Simulation summary

- B at the Σ7 (321)[-111] symmetric tilt grain boundary in fcc Rh, interstitial, 1.23 solute atoms per nm²: r2SCAN shortest B-Rh distance 2.14 Å, Bader charge of the B solute 0.13 e, expansion normal to the boundary, relative to the clean one 0.05 Å
- rhodium silicide (No. 62), B_i diffusion, at the highest saddle for diffusion in three dimensions, B next to 4 Rh and 3 Si, host Si displaced off the lattice sites: r2SCAN shortest B-Rh distance 2.16 Å, shortest B-Si distance 2.18 Å, distance of B from the nearest ideal Si site (a vacated one) 1.01 Å, length of B's hop 2.64 Å